trigonal Ca2SnI3 (P-3m1) / r2SCAN+rVV10 / formation energy: -1.5 eV per atom
orthorhombic RbAgFeF6 (Pnma) / r2SCAN+U / formation energy: -2.3 eV per atom
tetragonal V4Pd (I4/m) / r2SCAN+rVV10 / formation energy: -0.1 eV per atom
orthorhombic Ga2SiO5 (Cmc21) / r2SCAN / formation energy: -2.3 eV per atom
orthorhombic BiPtTiO6 (P21212) / r2SCAN+rVV10 / formation energy: -1.7 eV per atom
orthorhombic La2FeRh4B4 (Fmmm) / PBEsol / formation energy: -0.6 eV per atom
tetragonal BaAuGaSe3 (P4cc) / r2SCAN / formation energy: -1.2 eV per atom
tetragonal Tb2FeCoC2 (P42/mcm) / r2SCAN / formation energy: -0.3 eV per atom
triclinic BeGaSiP3 (P1) / r2SCAN+rVV10 / formation energy: -0.5 eV per atom
monoclinic InTa3N6 (C2/m) / r2SCAN / formation energy: -1.0 eV per atom
trigonal AgGaSn2Bi4 (P3m1) / r2SCAN+rVV10 / formation energy: 0.0 eV per atom
InTiWN2 (P4/nmm) / r2SCAN / formation energy: -0.7 eV per atom
Mg2NBr (R-3m) / r2SCAN / formation energy: -1.1 eV per atom
tetragonal Mn4PdPt3 (I4/mmm) / r2SCAN / formation energy: -0.7 eV per atom
orthorhombic NaNiVF7 (Imma) / r2SCAN+U / formation energy: -2.8 eV per atom
monoclinic Cu4SnTe4 (P2/m) / r2SCAN+rVV10 / formation energy: -0.1 eV per atom